At the DD-r²SCAN level, In on Zr's site in monoclinic ZrO2 in P21/c (net spin 2 μB at charge +1 and 1 μB at charge 0) (remark: the same atoms are lower as another defect; such values missed their lab check) shows an effective phonon energy (charge +1, along the +1/0 configuration coordinate) of 33 meV, a relaxation energy (charge 0, from the geometry of charge +1) of 1.24 eV, a Huang Rhys factor (charge 0, from the geometry of charge +1) of 31, an effective phonon energy (charge 0, along the +1/0 configuration coordinate) of 35 meV and an emission width at 0 K (electron capture at charge +1) of 0.54 eV.